Simulation summary

[optB88-vdW//rev-vdW-DF2] the reaction Hacac* → acac* + H* on Sc/Si-terminated ScSi(010) (axes c < a < b), Hacac: acetylacetone (enol), acac: acetylacetonate (remark: the same calculation in rev-vdW-DF2 missed its lab check; the program warned about an electronic state): forward barrier Ea,fwd, referenced to the adsorbed reactant = 0.79 eV, apparent activation energy relative to the gas-phase reactant = -2.15 eV
[a collision-limit estimate on ωB97M(2)//PBE0-D3(BJ)] gas-phase reaction TaMeCl4 → TaCl4 + Me (remark: not checked against measurements): common logarithm of an upper bound on the high-pressure-limit rate constant in s⁻¹ at 200 °C = -7.4, common logarithm of an upper bound on the high-pressure-limit rate constant in s⁻¹ at 300 °C = -2.9, common logarithm of an upper bound on the high-pressure-limit rate constant in s⁻¹ at 400 °C = 0.2
[PBE0-D3(BJ)] gaseous CHCCHCO: dipole moment μ = 0.88 D, HOMO energy (E_HOMO) = -6.73 eV, theoretical ε_LUMO − ε_HOMO = 5.25 eV, zero-point correction = 111.8 kJ mol⁻¹, standard molar entropy at 298 K = 295 J/(mol K)
[scalar-relativistic Hartree-Fock] Lu + Os system (two neutral atoms in free space), lowest electronic state found, spin-unrestricted (remark: unlike r2SCAN's): number of unpaired electrons (nα − nβ) at r = 0.45 Å = 3, number of unpaired electrons (nα − nβ) at r = 0.5 Å = 3, number of unpaired electrons (nα − nβ) at r = 2 Å = 3
[LAK on r2SCAN geometries] amorphous InGaZnO4 generated with a cooling rate of 3 K/ps, O atom (bonded to 3 In and 1 Zn; 3.01 Å from the defect) at an O vacancy (charge +2; the missing O was bonded to 3 In; nearest metals In at 2.3 Å, In at 2.6 Å, In at 2.7 Å, Ga at 2.8 Å and Ga at 3.1 Å) (remark: such values missed their lab check; a learned potential made the glass): ¹⁷O quadrupole coupling constant (C_Q) = -2.64 MHz
[optB88-vdW//rev-vdW-DF2] the reaction SiF3CH3* → CH3* + SiF3* on Si-terminated PtSi(011) (axes b < a < c) (remark: not checked against measurements): reaction energy for separately adsorbed reactants and products = -1.03 eV
[r2SCAN] gallium phosphide (GaP) (F-43m), in tension along [100], other stresses relaxed: transverse strain along [010] at 1% tensile strain = -0.3 %, transverse strain along [010] at 2.5% tensile strain = -0.7 %, transverse strain along [010] at 5% tensile strain = -1.3 %, transverse strain along [010] at 7.5% tensile strain = -1.9 %, transverse strain along [010] at 10% tensile strain = -2.4 %, transverse strain along [010] at 12.5% tensile strain = -2.8 %
[RPBE] Al-doped Σ3 (112)[1-10] symmetric tilt grain boundary in bcc Mo, one solute atom per 0.73 nm² (remark: the same calculation in r2SCAN missed its lab check): solute segregation energy to the lowest-energy site from a substitutional site in bulk Mo (negative if bound) = -0.02 eV
[non-spin-polarized r2SCAN+rVV10//rev-vdW-DF2] surface reaction Cp(ads) → CHCHCHCHCH(ads) on Ru(0001) (remark: the same calculation in rev-vdW-DF2 missed its lab check; these minima needn't be the lowest): intrinsic forward barrier from the minimum immediately before the transition state = 0.933 eV, reverse activation energy relative to the adjacent product-side local minimum = 0.957 eV
[r2SCAN+rVV10] SiMe4 adsorbed on bare Ge(100), with buckled dimers (p(2×2)), coverage 0.78 per nm², intact: smallest interatomic distance between non-bonded adsorbate H and surface Ge atoms = 2.74 Å, largest Δr(Si–C) upon adsorption = 0.013 Å
[r2SCAN+rVV10] Ga,Nb-codoped polar orthorhombic ZrO2 (Pca2₁) with 3.12% Ga and 3.12% Nb on the cation sites, stress-free, one quasi-random Zr30GaNbO64 cell: effective coordination number of oxygen = 3.3, mean interatomic distance from O to its bonded neighbors = 2.134 Å
[r2SCAN+rVV10] AlCl3 on Si(111) terminated by one Cl atom per surface Si atom, coverage 0.87 per nm², intact (remark: not checked against measurements; counts from the monomer, though the vapour can be largely dimers): adsorption energy, defined as E(adsorbate/surface) − E(surface) − E(free adsorbate) = -0.36 eV
[HSE06] alpha-Al2O3 (R-3c), Mn on Al's site, in its lowest form at each charge (remark: not checked against measurements): transition level ε(0/-1) measured from the VBM = 3.88 eV, ∂(ε(0/-1) − E_VBM)/∂P = 26 meV/GPa, pressure coefficient of the depth of the (0/-1) charge transition level below the conduction band edge = 25 meV/GPa
[RPBE//rev-vdW-DF2] Cu(111) with an adlayer of I atoms, 0.9 nm² cell: E_f per adsorbate at 7.8 nm⁻² (average, referenced to I2(g)) = -0.73 eV
[DD-PBE0 on HSE06 geometries] zinc blende Si0.5Ge0.5 (F-43m), Ge self-interstitial (Ge_i), an ordered alloy, charge +1, spin 1/2, about Cs symmetry, nucleus: Si with 4 Ge at 2.40 to 2.51 Å and 1 Si at 2.44 Å, 2.44 Å from the atom with the most spin, mean of 2 alike (remark: this charge is never the stable one): net unpaired spin inside the atomic Voronoi polyhedron = 0.036 electrons
[optB88-vdW//rev-vdW-DF2] the reaction SiBrCl* → SiCl* + Br* on Si-terminated NbSi2(10-12) (remark: the same calculation in rev-vdW-DF2 missed its lab check; the saddle has no imaginary mode on a rigid slab; the surface itself rearranges): forward barrier Ea,fwd, referenced to the adsorbed reactant = 0.09 eV
[transition-state theory on r2SCAN+rVV10] bare Pt(111) surface, reaction MoCl5 → MoCl4* + Cl* at a full inhibitor layer of 3-hexyne (bound by hexyne → C6H9* + ½ H2; 3.0 per nm²), less one molecule per cell,, 1.67 nm² cell, gas at 10 Pa (remark: not checked against measurements; an unconfirmed saddle; with estimated vibrations): Arrhenius activation energy for reaction from the adsorbed state (400 °C) = 0.65 eV, log10 of the attempt frequency for reaction from the adsorbed state in s⁻¹ at 400 °C = 13.2, log10 of the rate constant from the adsorbed state in s⁻¹ at 400 °C = 8.4, log10(k_rev/s⁻¹) at 400 °C = 9.8, log10 of the forward turnover frequency in s⁻¹ at 400 °C, neglecting the reverse reaction = 4.1
[HSE06] H interstitial near the amorphous Al2O3/bixbyite In2O3(001) interface, 7.3 Å into the bixbyite In2O3 from interface 1, bonded to 1 O at charge +1, bonded to 2 In at charge -1, Fermi level at the VBM of bixbyite In2O3, against H2 molecules (remark: one site in one model; its depth differs with its charge; not checked against measurements): ΔEf, charge state +1 = -2.80 eV
[LC-ωPBE-D3(BJ)/SMD//B3LYP-D4] aqueous Si–N bond cleavage by H3PO4 at a SiF-NH corner site of the Si4(NH)6 cage model of silicon nitride (other corners H-terminated), 3 further explicit waters, etchant at 1 mol/L, associative path (remark: this method missed its lab check; in ωB97M-V/SMD it lies below a neighboring minimum, so is no barrier from that side): free energy of the second transition state (Si–N bond breaking) relative to the isolated reactants at 25 °C = -31.1 kJ mol⁻¹
[PBEsol] RuAl(110)/Ti(0001) coincidence interface containing interstitial carbon, one solute atom per 1.26 nm², matched at 10:18 surface cells, rotated by 5.3°, Ti strained by -2.2% and -4.2% (remark: the same calculation in r2SCAN missed its lab check; an idealized interface, with no sites tried inside the Ti; a lower, rearranged form isn't counted; the conductor would break within itself first): Rice-Wang ΔW_sep per solute, solute retained on the cleaved RuAl surface (< 0 embrittling) = 0.64 eV
[r2SCAN+rVV10] otherwise H-covered 4H-SiC(11-20), reaction NH2* → NH2(g) (desorption of a radical) at a surface Si atom, a neighbouring C bears H, 1.07 nm² cell: length of the Si-N bond before it breaks = 1.73 Å
[r2SCAN] B-niobium pentoxide (C2/c), Li at an interstitial site (Li_i): closest lithium–oxygen distance, charge state 0 = 1.88 Å
[PBEsol] wurtzite GaN with Sr on 8.33% of the cation sites and Sn on 8.33% of the cation sites, stress-free, one quasi-random Ga40Sr4Sn4N48 cell (remark: not checked against measurements): cell parameter a = 3.273 Å, unit-cell dimension along the c axis = 5.298 Å
[HSE06 at r2SCAN's lattice] α-quartz SiO2 (P3221), F on O's site next to Zr on Si's site, charge +1, C1 symmetry, local vibrational mode: the only one, mainly a stretch of Si-F, in a phonon gap (remark: its lab check passed, but had no case like this): harmonic vibrational frequency = 946 cm⁻¹
[ωB97M-V//ωB97X-D3(BJ)] the gas-phase dissociation SiCl2(PMe3)⁺ → SiCl2 + PMe3⁺ (remark: not checked against measurements): fragmentation energy at 0 K = 1.66 eV
[PBEsol ΔSCF on r2SCAN geometries] wurtzite zinc oxide, substitutional Au impurity at the Zn site (AuZn), charge -1, atom: O with 3 Zn at 1.90 to 1.91 Å, 2.7 Å from the defect (remark: such values missed their lab check): change in oxygen 1s binding energy from its perfect-crystal value = -1.25 eV
[optB88-vdW//rev-vdW-DF2] elementary step cyclo[CCCH2CH2CHCHCH2CH]* + O* -> cyclo[CCCH2CH2CCHCH2CH]* + OH* on the Rh(211) surface (remark: the same calculation in rev-vdW-DF2 missed its lab check): barrier height from the separately adsorbed reactants = 1.68 eV
[r2SCAN] In2O3 with an amorphous structure, O atom (bonded to 4 In; 3.90 Å from the defect) at an O vacancy holding one H (charge -1; as H on metal; the missing O was bonded to 3 In; nearest metals In at 1.4 Å, In at 1.9 Å, In at 2.3 Å, In at 3.1 Å and In at 3.8 Å) (remark: not checked against measurements; a learned potential made the glass; metals trap two of the electrons, and in HSE06 such forms are almost never as stable as charge +1; without the cell's charged background, about 0.2 eV higher per unit of positive charge; with the core hole its sign may differ): initial-state oxygen 1s core-electron binding energy minus its mean value in the film without defects = 0.30 eV, initial-state O 1s core-level binding energy shift relative to the same atom in the defect-free structure = 0.06 eV
[ωB97M-V//ωB97X-D3(BJ)] the gas-phase dissociative electron attachment e⁻ + TaCl4(NC4H8) → TaCl3(NC4H8)⁻ + Cl, ligand: pyrrolidino (remark: not checked against measurements; a ground state's spin is unsure): thermochemical threshold at 0 K = 2.73 eV
[r2SCAN+rVV10] tricarbonyl(1,3-cyclohexadiene)ruthenium adsorbed on bare θ-TaN(0001), ending in Ta, coverage 1.12 per nm², intact (remark: this method missed its lab check; the surface is metastable, as it has a lower form): adsorption energy, defined as E(adsorbate/surface) − E(surface) − E(free adsorbate) = -8.22 eV
[r2SCAN on r2SCAN+rVV10 geometries] 2H-WSe2 (P63/mmc) with As on 2.08% of the Se sites (6.7×10²⁰ cm⁻³), bulk layered crystal, periodic array of neutral dopants, at the undoped r2SCAN+rVV10 lattice, no spin-orbit coupling (remark: the same calculation in HSE06 missed its lab check; the sampled k-points may miss some valleys): optical (conductivity) effective mass of holes = 0.892 m0, unscreened plasma frequency = 1.02 eV
[ωB97M-V//ωB97X-D3(BJ)] gaseous Pd(PF3), name: (trifluorophosphine)palladium: rms radius of the hole orbital for vertical ionization = 1.4 Å